Simulation summary

Mo₆WNb₂(100) slab (space group #12), 18.2 Å thick layer by HSEsol → work function φ 3.9 eV
Pt₃Rh(100) slab (space group #139), 5.8 Å thick layer by r2SCAN+SOC → calculated energy band gap 0.0 eV
Pd₁₁Mn (space group #71), copper dopant on a palladium site (Cu_{Pd}) (site 2 of 5), 1 of 33 replaced by r²SCAN (remark: not the ground state) → mean density of states in a window of roughly ±0.4 eV centred on EF 1.113 states/eV per atom, spin polarisation near the Fermi level -20.13 %, total spin moment ms of the cell 23.23 Bohr magnetons, max. atomic spin moment ms 4.266 Bohr magnetons
MgAu2F8 (space group C2/m), S substituting for F (site 1 of 3), 1 in 24 by r2SCAN+D3(BJ) → total spin moment ms of the cell 1 Bohr magnetons, max. atomic spin moment ms 0.608 Bohr magnetons
Lu₂Te₃ (space group #70), neutral hydrogen interstitial (Hᵢ), 40-atom supercell by HSE → calculated largest energy gap near the Fermi level 1.284 eV, calculated E_LUMO − E_HOMO 0.000 eV
ZnCu₂Au(110) slab (space group #25), 8.7 Å thick layer by vdW-DF-C09 → work function φ 4.8 eV
Ti2NbCo8Al (space group Fmmm) by SevenNet-0 (machine-learned potential) → transverse acoustic velocity vT in polycrystalline form 2.571 km/s, Debye temperature (elastic) 375.5 K
Au5AgZn4 (space group P4/mmm), Mg substituting for Zn (8-fold site), 1 in 16 by vdW-DF2 → mean density of states in a window of roughly ±0.4 eV centred on EF 0.252 states/eV per atom